According to DFT (PBEsol), monoclinic HfTaNbSi₆ [No. 3] has a ΔHf of -0.62 eV per atom.

At the r2SCAN meta-GGA level, TaNbC2 [R-3m] shows a cell volume per atom of 11.2 Å^3/atom.

According to rSCAN, rhombohedral barium titanate [No. 160] ((0001)-plane biaxial strain: +2%, cell clamped out of plane) has a theoretical VBM–CBM gap of 3.16 eV. As measured, BaTiO3 (P4mm) has a band gap of 3.3 eV (n-type).

According to DFT (PBEsol), bütschliite K₂CaC₂O₆ ((10-10)-plane biaxial strain: -3%, cell clamped out of plane) has an average nearest-neighbor distance of 1.643 Å, a distance from potassium to the closest atom in its first coordination shell of 2.739 Å and a longest center-to-vertex distance in the K coordination polyhedron of 2.909 Å.

At the vdW-DF-cx level, rhombohedral ordered Mg₀.₅Cd₀.₅Sn₀.₅Ge₀.₅O₃ [No. 146] ((0001)-plane biaxial strain: +3%, cell clamped out of plane) shows an electron effective mass of 0.19 m₀.

According to DFT (PBEsol), orthorhombic Co₃NiSi₈ [No. 65] (-0.8% biaxial strain parallel to (001)) has a theoretical VBM–CBM gap of 0.00 eV.

At the r2SCAN meta-GGA level, rhombohedral InGaZnO₄ (IGZO) [No. 160] (+0.75% biaxial strain parallel to (0001)) shows a cell volume per atom of 11.7 Å^3/atom.

At the CHGNet 0.3.0 (machine-learned potential) level, Ta2NbW2C5 [R-3m] (at 2.5 GPa) shows a cell volume per atom of 10.9 Å^3/atom.

According to DFT (PBEsol), trigonal Al₂NP [No. 156] ((0001)-plane biaxial strain: +2.4%, cell clamped out of plane) (remark: without LO-TO splitting) has a highest Γ-point phonon frequency of 627 cm-1.

According to optB86b-vdW, Cd2SbNbAs4 [Pmm2] has a ΔHf of 0.10 eV per atom.

According to DFT (PBEsol), Hg5Se4Te [I-4m2] (+0.5% uniaxial strain along [100]) has a lattice parameter c of 30.77 Å, a ρ_calc of 7.971 g/cm^3, an average nearest-neighbor distance of 2.683 Å, a distance from selenium to the closest atom in its first coordination shell of 2.668 Å, a longest center-to-vertex distance in the Se coordination polyhedron of 2.677 Å and a mean lateral strain ε_lat of -0.186 %.

At the DFT (PBEsol) level, tetragonal ordered Sn₀.₅Ge₀.₅Se₀.₅Te₀.₅ [No. 99] (+3% axial strain along [100] at fixed cross-section) shows an average nearest-neighbor distance of 2.755 Å, a distance from tellurium to the closest atom in its first coordination shell of 2.936 Å and a longest center-to-vertex distance in the Te coordination polyhedron of 3.117 Å.

At the revTPSS level, cubic lead zirconate [No. 221] (remark: doubtful) shows a hole effective mass (harmonic mean over directions) of 1.559 m₀.

At the CHGNet 0.3.0 (machine-learned potential) level, cubic HgCr₂S₄ (mercury chromium sulfide) [No. 227] (+0.5% uniaxial strain parallel to [001]) shows a cell volume per atom of 19.7 Å^3/atom.

At the vdW-DF level, rhombohedral ordered Ga₀.₅Al₀.₅Sb [No. 160] shows a wavenumber of the lowest-lying optical phonon at the Brillouin zone centre (negative if imaginary) of 49.13 cm-1.

According to DFT (PBE), triclinic Ti₃WO₈ [No. 1] has a maximum atom-resolved spin moment of 0.393 μB.